Simulation summary

rigid-ion Morse (force field) run on Ge2 O6 Sn1 [C222] finished: volume = 19.2 Å³/atom
r²SCAN+D4 run on ordered Cd0.5Mg0.5S0.75Te0.25 [Pmmm], at 2 GPa finished: volume = 20.5 Å³/atom
AM05 run on F2 N2 Pb1 Si1 [Cmmm], at 5 GPa finished: volume = 11.6 Å³/atom
vdW-DF-cx run on Ga3 N1 P2 [Cmc21], +0.8% uniaxial strain along [001] finished: volume = 17.4 Å³/atom
r2SCAN meta-GGA run on Fe1 I1 P1 [Pmn21], -1% uniaxial strain along [010] finished: volume = 18.1 Å³/atom
DFT (PBEsol) run on Ag2 Bi1 P1 S4 [C2/m] finished: volume = 19.0 Å³/atom
optB88-vdW run on ordered Ge0.875Si0.125 [P3m1] finished: volume = 24.0 Å³/atom
DFT (PBEsol) run on Co1 Ni1 Sn8 [C222] finished: volume = 21.9 Å³/atom